{"compound": "F at a three-coordinated site adjacent to Ti in HfO₂ (Δμ(O) = −3 eV)", "method": "VASP (PBEsol, Makov-Payne)", "remark": "Fermi level 2 eV below the conduction edge", "formation energy [eV]": -0.683}